Relaxed structures from a DFT study of a Ge dangling bond (backed by two Ge and one Si) near the interface of SiO2 on relaxed Si0.25Ge0.75(001)

They can include metastable forms and reference structures, such as a clean host or a free molecule. Learned potentials proposed many of the starting structures, and made any amorphous part.

A reaction's end (FGe70H5O72Si66), relaxed in r2SCAN:
214
Lattice="11.2212 0 0 0 11.2212 0 0.0683 0.5976 30.4881" pbc="T T T"
O 10.471 5.671 0.166
O 11.119 0.313 0.343
Ge 6.663 1.169 0.504
Ge 1.655 7.396 0.484
O 5.358 9.293 0.46
O 3.554 11.118 0.45
Si 4.774 4.824 0.711
Si 6.672 6.369 0.724
Si 0.95 1.483 0.811
Si 10.082 10.35 0.816
Si 9.615 4.516 0.925
Si 5.877 8.362 1.714
Si 2.739 0.372 1.827
Ge 5.65 2.934 1.921
Ge 2.897 5.81 1.885
Ge 8.339 0.173 2.019
Ge 0.097 8.631 1.963
Ge 11.048 3.047 2.107
Ge 8.273 5.745 2.355
Ge 4.159 1.6 3.328
Ge 1.452 4.401 3.343
Ge 4.293 7.261 3.289
Ge 7.04 9.815 3.32
Ge 1.568 10.018 3.32
Ge 9.848 7.268 3.424
Ge 9.701 1.594 3.505
Ge 6.979 4.18 3.603
Ge 0.024 0.135 4.745
Si 2.908 8.62 4.748
Ge 5.578 11.302 4.686
Si 2.821 3.001 4.764
Ge 5.549 5.742 4.804
Ge 0.019 5.781 4.78
Si 8.468 8.61 4.827
Si 8.425 2.931 4.985
Ge 1.427 1.589 6.136
Ge 1.465 7.219 6.125
Ge 7.053 7.164 6.146
Ge 6.988 1.48 6.191
Si 4.162 4.358 6.185
Si 9.849 4.374 6.201
Si 4.223 9.97 6.158
Si 9.846 9.978 6.172
Ge 2.838 0.153 7.547
Ge 5.625 8.59 7.543
Ge 0.019 2.979 7.571
Ge 5.582 2.955 7.556
Ge 2.807 5.769 7.57
Ge 8.451 5.76 7.579
Ge 0.021 8.593 7.559
Ge 8.454 11.34 7.584
Ge 4.197 1.573 9.014
Ge 9.833 1.571 8.995
Ge 7.044 4.328 8.986
Ge 1.427 4.355 9.009
Ge 4.216 7.192 8.978
Ge 9.825 7.192 9.005
Ge 7.045 9.947 9.003
Ge 1.447 9.969 9.001
Si 2.837 2.991 10.401
Si 8.463 2.966 10.385
Ge 5.604 5.748 10.377
Ge 11.207 5.737 10.407
Si 2.85 8.581 10.393
Si 8.429 8.583 10.395
Ge 5.631 11.372 10.406
Ge 11.239 11.371 10.416
Si 9.801 9.957 11.742
Ge 1.458 1.606 11.799
Ge 7.078 1.595 11.791
Si 9.814 4.324 11.781
Si 4.207 4.363 11.769
Ge 1.446 7.152 11.759
Ge 7.024 7.176 11.769
Si 4.232 9.957 11.759
Ge 8.418 5.72 13.145
Ge 11.177 8.54 13.09
Ge 11.238 3.004 13.219
Ge 5.652 3.05 13.162
Ge 2.822 5.712 13.205
Ge 5.584 8.568 13.189
Ge 2.901 11.382 13.153
Ge 8.48 11.362 13.185
Ge 1.387 9.954 14.42
Ge 4.337 1.602 14.579
Ge 9.839 1.597 14.637
Ge 9.831 7.083 14.553
Ge 4.138 7.182 14.636
Ge 7.082 9.917 14.58
Ge 1.446 4.337 14.729
Ge 6.996 4.458 14.683
Si 8.507 8.524 15.931
Si 2.662 8.592 15.917
Si 2.884 2.868 16.048
Si 8.428 3.021 15.986
Ge 0.081 11.344 15.956
Ge 5.756 11.365 16
Ge 11.24 5.815 16.136
Ge 5.567 5.919 16.144
Ge 3.769 10.365 17.032
Si 2.04 0.855 17.128
Si 10.31 9.505 17.109
Si 7.219 1.551 17.338
Si 0.836 7.832 17.258
Si 4.271 4.296 17.382
Si 7.062 7.388 17.433
Ge 9.903 4.208 17.49
H 10.922 3.162 17.97
O 8.432 0.9 18.274
O 7.744 6.279 18.401
Si 5.557 2.668 18.547
O 3.302 5.087 18.495
O 6.494 8.552 18.462
H 3.969 10.008 18.501
O 9.889 9.927 18.65
O 1.866 0.802 18.79
O 1.031 7.709 18.908
O 4.374 1.605 18.973
Si 8.89 5.507 19.235
Si 9.014 11.082 19.371
Si 2.938 1.589 19.718
O 0.898 5.223 19.655
O 2.288 3.047 19.842
Si 2.39 4.63 19.756
O 9.954 6.614 19.785
O 6.23 3.171 19.935
Si 0.336 6.709 19.977
Si 6.659 9.166 19.956
O 7.709 10.389 20.042
O 9.982 0.617 20.452
O 8.166 4.829 20.527
O 5.215 9.697 20.499
Si 6.716 4.272 20.994
O 5.595 5.438 21.031
O 7.159 8.016 21.003
O 3.201 1.006 21.185
O 2.995 5.128 21.157
O 3.977 7.517 21.286
O 0.692 7.159 21.482
Si 4.235 5.977 21.705
Si 4.43 8.999 21.744
Si 10.569 11.465 21.927
O 10.072 9.945 22.144
O 3.14 9.841 22.212
O 0.958 11.461 22.181
O 6.846 3.521 22.406
Si 2.567 11.355 22.376
Si 6.951 8 22.613
O 5.553 8.794 22.924
O 9.904 1.233 23.011
Si 0.557 6.922 23.072
O 6.911 6.484 23.162
O 4.235 5.802 23.312
O 11.122 5.488 23.418
O 8.164 8.688 23.382
Si 9.689 9.146 23.483
O 10.771 7.996 23.713
O 3.101 0.669 23.81
O 1.99 7.068 23.792
Si 6.586 3.076 23.93
O 5.207 2.257 24.09
Si 9.347 1.967 24.335
O 9.886 3.465 24.318
O 7.735 2.025 24.355
Si 3.248 6.338 24.485
Si 10.191 4.995 24.645
Si 7.23 5.941 24.661
O 6.613 4.444 24.822
O 8.833 5.859 24.798
O 9.719 10.09 24.758
Si 4.068 1.423 24.872
O 2.786 5.077 25.367
O 4.041 7.407 25.392
O 9.834 1.237 25.699
O 3.163 2.493 25.662
O 6.62 7.021 25.72
O 10.983 5.108 26.04
Si 10.252 10.927 25.988
O 4.714 11.617 25.97
O 0.649 10.819 26.115
Si 3.2 3.92 26.402
Si 5.264 7.602 26.429
O 5.264 9.177 26.862
O 4.646 4.211 27.059
Si 4.531 10.587 27.215
O 9.61 10.306 27.338
O 2.911 10.329 27.365
H 2.509 8.696 27.471
Si 1.45 11.032 27.508
O 2.177 3.87 27.626
Si 10.699 4.978 27.618
F 2.163 7.825 27.554
O 1.491 1.372 27.83
O 5.077 6.722 27.773
O 9.188 5.487 27.934
O 10.929 3.432 28.111
Si 5.229 5.168 28.218
Si 1.206 2.855 28.392
O 6.769 4.704 28.391
O 0.524 5.924 28.403
Si 10.324 9.732 28.672
O 0.65 10.256 28.676
O 5.01 11.175 28.659
O 10.396 8.13 28.778
Si 8.056 5.386 29.081
Si 0.167 7.048 29.508
O 4.47 5.002 29.639
H 7.41 2.305 29.739
O 7.536 6.802 29.734
O 9.511 10.332 29.928
O 1.557 2.849 29.961
O 8.678 4.455 30.274
Si 5.082 11.341 30.302
H 2.734 9.01 30.441

A reaction's end (FGe70H5O72Si66), relaxed in r2SCAN:
214
Lattice="11.2212 0 0 0 11.2212 0 0.0683 0.5976 30.4881" pbc="T T T"
O 10.589 5.561 0.101
O 11.09 0.379 0.37
O 5.519 9.349 0.438
Ge 6.778 1.194 0.484
Ge 1.65 7.248 0.515
O 3.781 0.031 0.55
Si 4.814 4.798 0.73
Si 6.683 6.38 0.728
Si 0.988 1.495 0.822
Si 10.089 10.375 0.812
Si 9.648 4.499 0.903
Si 5.902 8.381 1.702
Si 2.818 0.422 1.841
Ge 5.723 2.924 1.925
Ge 2.93 5.732 1.937
Ge 0.145 8.657 1.946
Ge 8.366 0.165 2.054
Ge 11.07 3.042 2.126
Ge 8.328 5.768 2.326
Ge 4.303 7.277 3.275
Ge 7.051 9.812 3.339
Ge 1.621 10.044 3.31
Ge 4.208 1.638 3.36
Ge 1.46 4.381 3.394
Ge 9.891 7.289 3.418
Ge 9.73 1.588 3.525
Ge 7.036 4.203 3.591
Ge 5.601 11.309 4.704
Ge 0.062 0.135 4.751
Si 2.854 3.006 4.801
Ge 0.038 5.797 4.795
Ge 5.582 5.756 4.787
Si 2.927 8.627 4.751
Si 8.497 8.616 4.833
Si 8.454 2.94 4.991
Ge 1.487 7.231 6.136
Ge 7.08 7.168 6.147
Ge 7.012 1.492 6.198
Ge 1.457 1.583 6.154
Si 4.196 4.381 6.192
Si 9.871 4.38 6.213
Si 4.244 9.972 6.167
Si 9.875 9.984 6.178
Ge 5.65 8.593 7.546
Ge 2.861 0.148 7.565
Ge 0.045 2.983 7.577
Ge 5.604 2.964 7.563
Ge 2.834 5.782 7.579
Ge 8.468 5.762 7.588
Ge 0.04 8.598 7.571
Ge 8.479 11.348 7.588
Ge 4.217 1.58 9.02
Ge 9.853 1.577 9.002
Ge 7.061 4.333 8.997
Ge 1.45 4.363 9.013
Ge 4.237 7.202 8.988
Ge 9.841 7.197 9.012
Ge 1.463 9.971 9.016
Ge 7.066 9.954 9.005
Si 2.853 2.996 10.408
Si 8.479 2.969 10.392
Ge 11.223 5.739 10.411
Ge 5.618 5.752 10.386
Si 2.867 8.585 10.404
Si 8.444 8.588 10.401
Ge 0.032 11.375 10.425
Ge 5.648 11.377 10.411
Ge 1.47 1.612 11.806
Ge 7.091 1.598 11.798
Si 9.827 4.328 11.787
Si 4.219 4.367 11.777
Ge 1.458 7.154 11.766
Ge 7.037 7.181 11.776
Si 4.246 9.964 11.766
Si 9.814 9.961 11.75
Ge 11.187 8.541 13.096
Ge 11.246 3.006 13.227
Ge 5.662 3.052 13.168
Ge 2.829 5.713 13.213
Ge 8.427 5.722 13.151
Ge 5.593 8.57 13.195
Ge 2.911 11.386 13.16
Ge 8.49 11.365 13.193
Ge 1.394 9.957 14.426
Ge 4.342 1.607 14.586
Ge 9.845 1.6 14.645
Ge 9.839 7.084 14.559
Ge 4.143 7.185 14.641
Ge 7.089 9.918 14.584
Ge 1.45 4.34 14.738
Ge 7.002 4.46 14.69
Si 8.51 8.522 15.933
Si 2.666 8.593 15.923
Si 8.43 3.021 15.995
Ge 0.085 11.344 15.963
Ge 5.757 11.363 16
Si 2.885 2.869 16.056
Ge 11.242 5.814 16.146
Ge 5.565 5.917 16.148
Ge 3.773 10.367 17.036
Si 2.043 0.855 17.135
Si 10.31 9.504 17.112
Si 7.212 1.548 17.339
Si 0.839 7.833 17.264
Si 4.265 4.297 17.394
Si 7.058 7.387 17.431
Ge 9.9 4.209 17.503
H 10.919 3.164 17.985
O 8.419 0.89 18.276
O 7.737 6.279 18.401
Si 5.553 2.669 18.55
O 3.298 5.082 18.514
O 6.483 8.552 18.455
H 3.975 10.013 18.506
O 9.883 9.922 18.652
O 1.867 0.797 18.796
O 1.032 7.714 18.915
O 4.37 1.615 18.998
Si 8.883 5.513 19.243
Si 9.003 11.073 19.372
Si 2.928 1.589 19.732
O 0.89 5.23 19.666
Si 2.377 4.627 19.771
O 9.947 6.626 19.78
O 2.267 3.043 19.851
O 6.25 3.18 19.921
Si 0.328 6.718 19.982
Si 6.645 9.158 19.952
O 7.7 10.376 20.044
O 9.971 0.612 20.45
O 8.157 4.851 20.543
O 5.201 9.69 20.496
Si 6.708 4.279 20.995
O 5.571 5.43 21.031
O 7.134 7.997 20.993
O 3.181 1.004 21.2
O 2.977 5.114 21.179
O 3.953 7.508 21.272
O 0.669 7.171 21.49
Si 4.217 5.975 21.711
Si 4.41 8.988 21.735
Si 10.551 11.455 21.926
O 10.05 9.935 22.135
O 3.117 9.826 22.2
O 0.938 11.451 22.188
O 6.826 3.517 22.4
Si 2.547 11.34 22.384
Si 6.926 7.977 22.603
O 5.53 8.774 22.917
O 9.875 1.222 23.005
Si 0.504 6.912 23.073
O 6.881 6.463 23.155
O 4.226 5.827 23.322
O 11.009 5.497 23.375
O 8.148 8.653 23.364
Si 9.66 9.144 23.477
O 10.762 8.015 23.735
O 3.085 0.632 23.822
O 1.93 6.985 23.813
Si 6.543 3.058 23.916
O 5.15 2.262 24.061
O 7.673 1.983 24.333
Si 9.286 1.953 24.317
O 9.779 3.467 24.272
Si 3.208 6.289 24.498
Si 10.107 4.986 24.615
Si 7.164 5.928 24.665
O 9.642 10.109 24.736
O 6.569 4.42 24.818
O 8.767 5.864 24.836
Si 4.073 1.374 24.876
O 2.796 4.984 25.342
O 3.92 7.371 25.459
O 9.781 1.25 25.692
O 3.167 2.403 25.724
O 6.517 6.998 25.707
O 4.789 11.579 25.934
O 10.944 5.059 25.988
Si 10.2 10.934 25.965
O 0.598 10.822 26.051
Si 3.197 3.853 26.414
Si 5.181 7.589 26.452
O 5.21 9.156 26.88
O 4.629 4.169 27.091
Si 4.514 10.594 27.212
O 9.547 10.296 27.308
O 2.901 10.468 27.325
Si 1.406 11.02 27.447
O 2.142 3.831 27.612
Si 10.694 5.039 27.574
O 1.273 1.352 27.844
O 5.01 6.695 27.791
O 9.195 5.559 27.926
O 10.911 3.54 28.184
Si 5.218 5.147 28.229
O 0.538 6.087 28.218
Si 1.151 2.851 28.402
O 6.778 4.73 28.367
O 0.612 10.137 28.547
Si 10.265 9.734 28.645
O 5.037 11.193 28.646
O 10.278 8.136 28.863
Si 8.055 5.42 29.065
Si 0.142 7.065 29.446
O 4.495 4.965 29.666
O 7.528 6.826 29.727
H 7.601 2.357 29.78
O 9.516 10.412 29.902
O 1.575 2.84 29.955
O 8.682 4.489 30.255
F 3.113 8.713 30.32
Si 5.209 11.383 30.276
H 2.232 10.527 30.444
H 1.551 10.81 30.464

A reaction's end (FGe70H5O72Si66), relaxed in r2SCAN:
214
Lattice="11.2212 0 0 0 11.2212 0 0.0683 0.5976 30.4881" pbc="T T T"
O 10.619 5.517 0.103
O 5.66 9.191 0.297
O 11.184 0.271 0.385
Ge 6.753 1.176 0.475
Ge 1.648 7.379 0.503
Si 4.823 4.8 0.729
Si 1.083 1.401 0.77
Si 6.733 6.328 0.758
Si 10.097 10.349 0.817
Si 9.69 4.429 0.878
O 3.965 10.93 0.893
Si 5.965 8.349 1.687
Si 2.858 0.355 1.929
Ge 5.69 2.904 1.929
Ge 2.942 5.81 1.891
Ge 8.383 0.186 2.035
Ge 0.106 8.638 1.979
Ge 11.146 2.974 2.07
Ge 8.377 5.684 2.327
Ge 1.471 4.404 3.335
Ge 4.319 7.307 3.265
Ge 7.061 9.833 3.318
Ge 4.196 1.647 3.406
Ge 9.873 7.255 3.431
Ge 1.577 10.034 3.351
Ge 9.754 1.601 3.508
Ge 7.023 4.178 3.593
Ge 5.609 11.311 4.711
Ge 0.043 0.141 4.773
Si 2.845 3.046 4.796
Ge 0.048 5.781 4.787
Ge 5.585 5.763 4.775
Si 2.926 8.627 4.757
Si 8.489 8.616 4.822
Si 8.463 2.934 4.984
Ge 1.455 1.603 6.148
Ge 1.492 7.219 6.133
Ge 7.078 7.172 6.144
Ge 7.028 1.486 6.2
Si 4.2 4.395 6.192
Si 9.875 4.378 6.209
Si 4.245 9.975 6.169
Si 9.866 9.978 6.183
Ge 5.648 8.593 7.548
Ge 2.863 0.161 7.556
Ge 0.042 2.985 7.583
Ge 5.612 2.967 7.553
Ge 2.839 5.785 7.586
Ge 8.473 5.766 7.581
Ge 0.043 8.593 7.566
Ge 8.479 11.341 7.599
Ge 4.222 1.587 9.015
Ge 9.855 1.576 9.006
Ge 7.065 4.338 8.992
Ge 1.451 4.364 9.015
Ge 4.239 7.206 8.994
Ge 9.844 7.198 9.011
Ge 1.465 9.976 9.007
Ge 7.063 9.952 9.011
Si 2.857 2.997 10.407
Si 8.48 2.972 10.391
Ge 11.224 5.741 10.412
Ge 5.622 5.754 10.386
Si 2.867 8.592 10.402
Si 8.446 8.587 10.402
Ge 0.037 11.375 10.425
Ge 5.648 11.38 10.411
Si 9.816 9.962 11.749
Ge 1.474 1.613 11.806
Ge 7.093 1.602 11.797
Si 9.829 4.33 11.788
Si 4.222 4.369 11.777
Ge 1.46 7.159 11.764
Ge 7.041 7.181 11.778
Si 4.246 9.968 11.767
Ge 11.19 8.544 13.096
Ge 0.029 3.008 13.226
Ge 5.664 3.054 13.169
Ge 2.831 5.716 13.211
Ge 8.43 5.723 13.155
Ge 5.596 8.573 13.193
Ge 2.914 11.389 13.163
Ge 8.493 11.368 13.191
Ge 1.396 9.961 14.427
Ge 4.346 1.61 14.588
Ge 9.849 1.603 14.645
Ge 9.844 7.088 14.559
Ge 4.144 7.189 14.638
Ge 7.092 9.922 14.582
Ge 1.453 4.343 14.738
Ge 7.003 4.46 14.692
Si 8.516 8.528 15.931
Si 2.669 8.596 15.923
Si 8.432 3.021 15.998
Ge 0.089 11.348 15.964
Ge 5.762 11.365 16.002
Si 2.888 2.872 16.058
Ge 11.246 5.818 16.147
Ge 5.564 5.919 16.146
Ge 3.776 10.37 17.036
Si 2.047 0.858 17.139
Si 10.315 9.51 17.116
Si 7.215 1.548 17.345
Si 0.842 7.837 17.265
Si 4.264 4.303 17.397
Si 7.059 7.392 17.419
Ge 9.902 4.214 17.503
H 10.919 3.17 17.989
O 8.415 0.893 18.291
O 7.736 6.285 18.392
O 6.484 8.564 18.436
O 3.292 5.082 18.515
H 3.978 10.015 18.505
Si 5.555 2.674 18.55
O 9.895 9.934 18.656
O 1.873 0.796 18.8
O 1.037 7.718 18.916
O 4.37 1.625 19
Si 8.881 5.524 19.237
Si 9.009 11.076 19.384
Si 2.93 1.594 19.737
O 0.883 5.235 19.669
Si 2.369 4.628 19.772
O 9.944 6.639 19.77
O 2.258 3.044 19.852
O 6.262 3.18 19.918
Si 6.645 9.154 19.939
Si 0.325 6.726 19.982
O 7.711 10.361 20.051
O 9.97 0.62 20.464
O 8.156 4.865 20.538
O 5.205 9.692 20.484
Si 6.711 4.284 20.99
O 5.562 5.424 21.021
O 7.116 7.971 20.963
O 3.191 1.013 21.207
O 2.969 5.115 21.18
O 3.949 7.508 21.251
O 0.656 7.183 21.491
Si 4.211 5.978 21.701
Si 4.411 8.985 21.72
Si 10.563 11.47 21.939
O 10.062 9.951 22.149
O 3.123 9.826 22.189
O 0.952 11.461 22.191
O 6.839 3.526 22.396
Si 2.56 11.342 22.387
Si 6.922 7.952 22.575
O 5.533 8.759 22.899
O 9.904 1.241 23.025
O 6.878 6.444 23.143
Si 0.498 6.924 23.076
O 4.226 5.842 23.313
O 8.158 8.618 23.312
O 10.994 5.511 23.372
Si 9.651 9.143 23.473
O 10.771 8.035 23.749
O 3.11 0.615 23.829
O 1.928 6.988 23.806
Si 6.555 3.063 23.91
O 5.174 2.244 24.043
O 7.699 2.009 24.333
Si 9.31 1.958 24.344
O 9.836 3.463 24.344
Si 3.208 6.298 24.49
Si 10.12 5.003 24.634
Si 7.158 5.925 24.658
O 9.551 10.097 24.738
O 6.554 4.422 24.816
O 8.759 5.851 24.839
Si 4.097 1.372 24.874
O 2.804 4.991 25.332
O 3.916 7.38 25.454
O 9.765 1.222 25.714
O 3.191 2.414 25.702
O 6.512 7.006 25.693
O 10.971 5.142 25.994
O 0.547 10.736 26.018
Si 10.155 10.895 25.965
O 4.82 11.604 25.956
Si 3.208 3.859 26.4
Si 5.179 7.598 26.442
O 5.197 9.163 26.881
O 4.635 4.18 27.087
O 2.87 10.471 27.209
Si 4.49 10.6 27.206
O 9.51 10.257 27.314
Si 1.371 11.017 27.396
O 2.144 3.821 27.588
Si 10.724 5.095 27.581
O 1.149 1.372 27.673
O 5.015 6.706 27.786
O 9.22 5.601 27.929
O 10.915 3.588 28.177
Si 5.238 5.157 28.217
O 0.572 6.132 28.241
Si 1.129 2.833 28.339
O 6.801 4.746 28.337
O 0.596 10.112 28.513
Si 10.246 9.717 28.648
O 4.957 11.155 28.686
O 10.263 8.129 28.919
Si 8.078 5.421 29.056
Si 0.156 7.078 29.491
F 2.361 11.343 29.641
H 7.532 2.352 29.75
O 4.526 4.971 29.66
O 7.545 6.812 29.743
O 1.59 2.753 29.881
O 9.514 10.419 29.901
H 2.244 10.451 29.92
O 8.698 4.461 30.23
Si 5.248 11.276 30.314
H 2.743 8.996 30.434

A reaction's end (FGe70H5O72Si66), relaxed in r2SCAN:
214
Lattice="11.2212 0 0 0 11.2212 0 0.0683 0.5976 30.4881" pbc="T T T"
O 10.533 5.614 0.131
O 11.137 0.315 0.356
O 3.611 11.167 0.447
Ge 6.686 1.187 0.493
Ge 1.588 7.334 0.543
O 5.45 9.342 0.466
Si 4.787 4.821 0.718
Si 6.671 6.382 0.727
Si 0.971 1.486 0.809
Si 10.079 10.373 0.825
Si 9.627 4.505 0.912
Si 5.89 8.382 1.714
Si 2.773 0.384 1.812
Ge 5.672 2.937 1.926
Ge 2.913 5.787 1.911
Ge 8.339 0.189 2.029
Ge 0.076 8.657 1.991
Ge 11.055 3.04 2.11
Ge 8.294 5.754 2.337
Ge 4.175 1.608 3.332
Ge 4.299 7.279 3.285
Ge 7.051 9.821 3.331
Ge 1.591 10.034 3.313
Ge 1.45 4.394 3.361
Ge 9.848 7.27 3.443
Ge 9.708 1.597 3.515
Ge 7 4.193 3.598
Ge 0.038 0.14 4.746
Ge 5.588 11.308 4.692
Si 2.832 2.999 4.773
Ge 0.025 5.786 4.792
Ge 5.56 5.752 4.796
Si 2.913 8.628 4.75
Si 8.472 8.617 4.842
Si 8.434 2.94 4.989
Ge 1.435 1.591 6.143
Ge 1.473 7.227 6.13
Ge 6.995 1.488 6.194
Si 4.173 4.367 6.183
Si 9.854 4.378 6.21
Ge 7.056 7.169 6.154
Si 4.23 9.975 6.162
Si 9.859 9.984 6.177
Ge 5.63 8.595 7.549
Ge 2.845 0.155 7.554
Ge 0.027 2.982 7.576
Ge 5.589 2.961 7.558
Ge 2.817 5.774 7.572
Ge 8.455 5.765 7.585
Ge 0.029 8.597 7.567
Ge 8.463 11.347 7.586
Ge 4.204 1.579 9.017
Ge 9.84 1.575 9
Ge 7.049 4.332 8.992
Ge 1.435 4.361 9.011
Ge 4.221 7.196 8.984
Ge 9.831 7.197 9.009
Ge 1.453 9.972 9.008
Ge 7.053 9.952 9.004
Si 2.843 2.995 10.404
Si 8.468 2.969 10.389
Ge 11.212 5.739 10.409
Ge 5.609 5.752 10.382
Si 2.856 8.584 10.399
Si 8.434 8.588 10.399
Ge 0.023 11.374 10.421
Ge 5.637 11.377 10.409
Si 9.806 9.96 11.746
Ge 1.462 1.61 11.802
Ge 7.082 1.598 11.795
Si 9.819 4.327 11.784
Si 4.211 4.366 11.773
Ge 1.45 7.155 11.763
Ge 7.029 7.179 11.773
Si 4.238 9.961 11.762
Ge 8.421 5.722 13.148
Ge 11.18 8.542 13.093
Ge 11.241 3.006 13.223
Ge 5.655 3.053 13.165
Ge 2.824 5.714 13.209
Ge 5.587 8.57 13.192
Ge 2.906 11.385 13.156
Ge 8.483 11.365 13.189
Ge 1.39 9.957 14.422
Ge 4.34 1.605 14.583
Ge 9.842 1.599 14.641
Ge 9.835 7.084 14.555
Ge 4.14 7.184 14.638
Ge 7.085 9.918 14.582
Ge 1.449 4.339 14.734
Ge 6.998 4.46 14.687
Si 8.508 8.523 15.931
Si 2.664 8.594 15.919
Si 8.429 3.021 15.99
Ge 0.083 11.345 15.959
Ge 5.757 11.364 16.001
Si 2.886 2.869 16.052
Ge 11.242 5.815 16.139
Ge 5.565 5.919 16.147
Ge 3.771 10.367 17.035
Si 2.042 0.856 17.132
Si 10.311 9.505 17.109
Si 7.218 1.549 17.34
Si 0.838 7.833 17.258
Si 4.27 4.296 17.39
Si 7.061 7.388 17.431
Ge 9.903 4.209 17.494
H 10.922 3.164 17.975
O 8.43 0.897 18.276
O 7.74 6.278 18.398
O 3.299 5.083 18.503
O 6.492 8.553 18.459
H 3.972 10.01 18.504
Si 5.557 2.667 18.551
O 9.887 9.924 18.65
O 1.866 0.801 18.793
O 1.034 7.712 18.908
O 4.371 1.61 18.986
Si 8.889 5.51 19.235
Si 9.013 11.078 19.372
Si 2.933 1.589 19.726
O 0.894 5.228 19.662
O 2.277 3.045 19.85
Si 2.383 4.628 19.764
O 9.951 6.623 19.777
O 6.248 3.166 19.931
Si 0.332 6.716 19.977
Si 6.656 9.164 19.954
O 7.707 10.385 20.043
O 9.983 0.609 20.452
O 8.167 4.837 20.531
O 5.212 9.693 20.498
Si 6.72 4.27 20.994
O 5.587 5.426 21.023
O 7.153 8.009 20.997
O 3.191 1.002 21.193
O 2.988 5.124 21.166
O 3.976 7.51 21.282
O 0.678 7.173 21.483
Si 4.234 5.972 21.704
Si 4.426 8.993 21.741
Si 10.564 11.46 21.931
O 3.132 9.829 22.206
O 10.06 9.944 22.153
O 0.952 11.453 22.19
O 6.85 3.519 22.404
Si 2.562 11.344 22.383
Si 6.944 7.988 22.608
O 5.55 8.786 22.921
O 9.893 1.235 23.005
Si 0.531 6.919 23.069
O 6.894 6.47 23.15
O 4.24 5.803 23.312
O 11.053 5.498 23.384
O 8.165 8.659 23.378
Si 9.679 9.146 23.494
O 10.782 8.015 23.733
O 3.105 0.646 23.816
O 1.964 7.006 23.795
Si 6.57 3.067 23.924
O 5.18 2.267 24.069
Si 9.322 1.962 24.327
O 9.83 3.472 24.295
O 7.709 2.003 24.35
Si 3.232 6.292 24.483
Si 10.142 4.998 24.622
Si 7.191 5.936 24.657
O 6.593 4.432 24.82
O 8.795 5.869 24.814
O 9.673 10.095 24.766
Si 4.087 1.388 24.874
O 2.791 5.006 25.343
O 3.969 7.367 25.43
O 9.83 1.247 25.69
O 3.176 2.424 25.708
O 6.561 7.013 25.703
O 4.796 11.592 25.934
O 10.959 5.1 26.006
Si 10.235 10.933 25.987
O 0.626 10.788 26.103
Si 3.196 3.869 26.408
Si 5.216 7.596 26.436
O 5.226 9.163 26.863
O 4.63 4.184 27.08
Si 4.531 10.599 27.206
O 9.585 10.333 27.345
O 2.923 10.48 27.345
Si 1.431 11.029 27.496
O 2.145 3.851 27.61
Si 10.684 5.03 27.587
H 2.296 7.568 27.616
O 1.313 1.375 27.824
O 5.051 6.704 27.778
O 9.183 5.549 27.927
H 2.544 8.143 28.013
O 10.901 3.516 28.156
Si 5.223 5.155 28.222
O 0.525 6.036 28.29
Si 1.155 2.863 28.393
O 6.772 4.714 28.379
O 5.061 11.18 28.643
Si 10.303 9.758 28.675
O 0.647 10.211 28.657
O 10.324 8.152 28.811
Si 8.049 5.41 29.071
Si 0.132 7.071 29.47
O 4.479 4.988 29.651
O 7.525 6.819 29.732
H 7.472 2.342 29.76
O 9.505 10.374 29.933
O 1.552 2.855 29.952
O 8.679 4.476 30.257
Si 5.118 11.356 30.278
F 2.874 9.046 30.401
